Simulation summary

According to DFT-r2SCAN, Cl at the asymmetric 52.2° grain boundary (3 -4 0)/(2 -11 10) (Σ75) in bcc W (lowest arrangement found, 2.66 solute atoms per nm²) (remark: not checked against measurements; the solute changed the boundary's structure) has a segregation energy from its most stable site in bulk W (negative if bound) (mean per solute atom) of -3.95 eV.